r²SCAN run on Zr4H7O (space group P-43m, cubic), point defect Hf_Zr, sublattice concentration 1/8 (remark: doubtful) finished: DOS near E_F (about ±0.4 eV) = 0.284 states/eV per atom
optB86b-vdW run on NiCu2Al3 (10-10) surface (space group P-3m1, trigonal), film thickness 14.3 Å finished: electron work function = 4.66 eV
LDA run on ScS (space group Immm), Zr substituting for Sc, under -0.75% of biaxial strain in the (110) plane, 6.25% Zr finished: DOS near E_F (about ±0.4 eV) = 0.507 states/eV per atom
r²SCAN run on ordered GaP0.4As0.6 (100) surface (space group Imm2, orthorhombic), film thickness 5.9 Å finished: ionization potential (IP) = 5.41 eV
LDA run on B20 CoSi (001) surface (space group P2_13, cubic), film thickness 6.7 Å finished: electron work function = 4.78 eV; vs experiment: CoSi (P213): work function = 4.87 eV (polycrystal)
PBEsol run on YRu2P2 (100) surface (space group I4/mmm, tetragonal), film thickness 4.0 Å finished: DOS near E_F (about ±0.2 eV) = 0.753 states/eV per atom
PBE run on RhCo2 (11-20) surface (space group P-3m1, trigonal), film thickness 5.2 Å finished: mean nearest-neighbor separation = 2.420 Å, slab thickness d between the centres of the outermost atoms = 3.955 Å, shortest interatomic distance d_min = 2.365 Å
PBE run on TaTi3Si4 (space group Pmmm), Hf substituting for Ti (site 2 of 3), 16.7% Hf finished: DOS near E_F (about ±0.4 eV) = 0.568 states/eV per atom
PBEsol run on Ag2CuAl (space group P3m1), (11-20) surface, 4.2 Å film (remark: doubtful) finished: DOS near E_F (about ±0.2 eV) = 0.509 states/eV per atom
r²SCAN run on rocksalt MgO, point defect O_i^{0}, supercell size: 54 atoms finished: theoretical largest gap near E_F = 4.815 eV, theoretical E_LUMO − E_HOMO = 4.815 eV; vs experiment: undoped MgO (rock-salt, Fm-3m): band gap = 7.8 eV (approximate)
PBE run on ZnS, film with its surfaces parallel to the (10-10) planes, roughly 13 Å in thickness, outermost S sites occupied by Se finished: mean nearest-neighbor separation = 2.348 Å, thickness d from the bottommost to the topmost atom = 11.87 Å, nearest-neighbour separation between a substitutional atom and the host film = 2.342 Å
PBEsol+D3(BJ) run on rhombohedral BiI3 (space group R-3), sheet, 3 layers finished: CBM depth below vacuum = 4.04 eV
PBE run on InCu2Sb (11-20) surface (space group P-6m2, hexagonal), film thickness 12.6 Å finished: specific surface energy = 0.74 J m⁻²
PET-MAD-S 1.6 (machine-learned potential) run on o-ZrRuP (010) surface, film thickness 3.9 Å finished: specific surface energy = 2.28 J m⁻²
LDA run on BAs (space group P6_3/mmc, hexagonal), two-dimensional crystal, number of layers: 1 finished: ionization potential (IP) = 5.11 eV
LDA run on Li5In4, film with its surfaces parallel to the (0001) planes, around 9 Å thick, {111} surface in the parent cubic setting, substitutional Na on the outermost Li sites (remark: doubtful) finished: DOS near E_F (about ±0.2 eV) = 0.368 states/eV per atom